Simulation summary

Compound	Symmetry	Theory	Density of states within about 0.4 eV of the Fermi level [states/eV per atom]	Largest spin moment on one atom [μB]
ZrTaTi2V2Ru2	#115	LDA	1.195	1.090